DFT results

[r2SCAN] O4TiV3 (P-4m2): calculated density = 5.66 g/cm3, energy relative to competing phases = 174 meV per atom, cohesive energy = 6.02 eV per atom, density of states at the Fermi energy = 0.35 per eV per atom
[r2SCAN+rVV10] Cl2Ra (Fm-3m), spin-unpolarized: calculated density = 4.71 g/cm3, cohesive energy = 4.36 eV per atom; vs experiment: Cl2Ra (phase not stated): density 4.91 g/cm³ (monoclinic)
[r2SCAN] Bi2MgSe4 (Imma): calculated density = 6.58 g/cm3, energy relative to competing phases = 84 meV per atom, cohesive energy = 2.99 eV per atom
[r2SCAN+U] CuO4V (C2/c): calculated density = 3.98 g/cm3, energy relative to competing phases = 88 meV per atom
[r2SCAN] CGeTh2 (R-3m): calculated density = 9.72 g/cm3, energy relative to competing phases = 108 meV per atom, cohesive energy = 6.40 eV per atom, density of states at the Fermi energy = 0.37 per eV per atom
[r2SCAN+rVV10] Cs2ZnGeTe4 (I-42m): calculated density = 5.22 g/cm3, cohesive energy = 2.90 eV per atom
[r2SCAN] IrMgMnSn (F-43m): calculated density = 9.84 g/cm3, cohesive energy = 4.08 eV per atom, density of states at the Fermi energy = 0.193 per eV per atom
[r2SCAN] K3LiMo3Se5 (P-1): calculated density = 4.47 g/cm3, energy relative to competing phases = 67 meV per atom, cohesive energy = 3.78 eV per atom